DFT results

AlN, (Zr(Al)–V(Al)) defect complex, charge +1, spin 3/2, about Cs symmetry, nucleus: Al with 4 N at 1.87 to 1.88 Å, 1.88 Å from the atom with the most spin, mean of 2 alike by DD-PBE0 on HSE06 geometries (remark: the ground state is unsure) -> ²⁷Al quadrupolar coupling constant 2.92 MHz, Voronoi spin population of the atom 0.000 electrons
corundum (Al2O3), (La(Al)–La(Al)) defect complex, charge +1, spin 1/2, about C1 symmetry, nucleus: Al with 6 O at 1.81 to 1.97 Å, 1.97 Å from the atom with the most spin by HSE (remark: the sign means little, as η is near 1) -> ²⁷Al quadrupolar coupling constant -5.89 MHz, asymmetry of the EFG tensor 0.94